{"formula": "tetragonal Zn2Cu2Ca", "sg": "I4/mmm", "xc": "r2SCAN", "density of states N(E) averaged over approximately EF ± 0.4 eV [states/eV per atom]": 0.418}
{"formula": "monoclinic NbBiBa2O6", "sg": "C2/c", "case": "Pb replacing Ba (Pb_Ba) (site 2 of 2), on 1 of 8 sublattice sites", "xc": "HSE06", "ΔE_sub [eV]": 3.81}
{"formula": "WPd12Sn3", "sg": "P4/mmm", "case": "neutral W-on-Pd antisite (site 1 of 5), 32-atom cell, from the pure elements", "xc": "HSE06", "remark": "doubtful: it includes the strain energy of another functional's geometry", "ΔEf [eV]": 0.84}
{"formula": "Hf3Au5", "sg": "P4/mmm", "xc": "PBEsol", "lowest zone-center optical phonon frequency (negative if imaginary) [cm-1]": 39.05}
{"formula": "orthorhombic Cu5Sc6Mg", "sg": "Cmmm", "xc": "r2SCAN", "formation energy [eV/atom]": -0.22}
{"formula": "orthorhombic ordered Ga0.4Al0.6P0.8Sb0.2", "sg": "Imm2", "case": "S replacing P (S_P) (site 3 of 4), on 1 of 12 sublattice sites", "xc": "PBEsol", "ΔE_sub [eV]": 0.27}
{"formula": "zircon-type VScO4", "sg": "I41/amd", "xc": "PBEsol", "formation energy [eV/atom]": -2.91}
{"formula": "tetragonal Ru4CrTi3", "sg": "P4/mmm", "case": "neutral Cr vacancy (V_Cr), 32 atoms/cell", "xc": "PBEsol", "remark": "doubtful", "total spin moment ms of the cell [Bohr magnetons]": 1.715}
{"formula": "orthorhombic Co5Rh2Ru2", "sg": "Imm2", "xc": "r2SCAN", "theoretical Eg [eV]": 0.00}
{"formula": "monoclinic Sb2OSSe", "sg": "C2/m", "xc": "rev-vdW-DF2", "cell volume per atom [Å^3/atom]": 22.7}
{"formula": "hexagonal Cd2La2AgKF12", "sg": "P-6", "xc": "HSE06", "theoretical Eg [eV]": 4.87}
{"formula": "RhAsTe", "sg": "P213", "case": "(001) surface, 12.3 Å film", "xc": "HSEsol", "theoretical Eg [eV]": 0.54}
{"formula": "tetragonal NiPt2Co2Fe5", "sg": "P4mm", "xc": "MACE-MPA-0 (machine-learned potential)", "remark": "without LO-TO splitting", "top zone-centre optical mode [cm-1]": 250}
{"formula": "TaMnGe", "sg": "P-62m", "case": "(10-10) surface, 11.1 Å film", "xc": "PBEsol", "electron work function [eV]": 4.31}
{"formula": "tetragonal LiKSe", "sg": "P4/nmm", "xc": "r2SCAN", "elastic stiffness c44 [GPa]": 13.27, "Poisson's ratio (Hill)": 0.246, "isotropic aggregate VP [km s⁻¹]": 4.139, "polycrystalline shear wave velocity [km s⁻¹]": 2.401, "Debye temperature (elastic) [K]": 273.7}
{"formula": "cubic PdTlF3", "sg": "Pm-3m", "case": "neutral F self-interstitial (F_i), 40-atom supercell, referenced to the pure elements", "xc": "r²SCAN+SOC", "remark": "doubtful", "ΔEf [eV]": -0.97}
{"formula": "monoclinic LuGe", "sg": "P21/m", "xc": "r2SCAN", "density of states N(E) averaged over approximately EF ± 0.4 eV [states/eV per atom]": 0.403, "Hill-averaged shear modulus GH [GPa]": 60.45, "modulus of elasticity (Hill average) [GPa]": 148.4, "Poisson's ratio (Hill)": 0.228, "isotropic aggregate VP [km s⁻¹]": 4.181, "polycrystalline shear wave velocity [km s⁻¹]": 2.482}
{"formula": "TaWAu", "sg": "P4/nmm", "case": "(100) surface, 8.2 Å film", "xc": "r2SCAN", "theoretical Eg [eV]": 0.00}
{"formula": "(100)-oriented tetragonal ordered Cd0.2Zn0.8S0.8Se0.2 surface", "sg": "I-4m2", "case": "thickness t = 3.9 Å", "xc": "HISS", "electron affinity χ [eV]": 3.01}
{"formula": "(100)-oriented orthorhombic ordered In0.8Ga0.2P0.8As0.2 surface", "sg": "Imm2", "case": "thickness t = 8.2 Å", "xc": "TM", "VBM depth below vacuum [eV]": 5.10}
{"formula": "Sc2Hf2Zr", "sg": "R-3m", "xc": "HSE06", "theoretical Eg [eV]": 0.00}
{"formula": "(010)-oriented orthorhombic ZnTe surface", "sg": "Pmmn", "case": "thickness t = 13.2 Å", "xc": "HSEsol", "VBM depth below vacuum [eV]": 5.58, "experiment": "ZnTe (F-43m): ionisation energy 5.79 eV"}
{"formula": "(100)-oriented tetragonal ordered In0.6Ga0.4Sb surface", "sg": "I-4m2", "case": "thickness t = 4.5 Å", "xc": "r²SCAN+SOC", "remark": "doubtful: it includes the strain energy of another functional's geometry", "surface formation energy [J/m^2]": 0.40}
{"formula": "(110)-oriented tetragonal ZnScY2 surface", "sg": "P4mm", "case": "thickness t = 4.8 Å", "xc": "HISS", "electron work function [eV]": 3.05}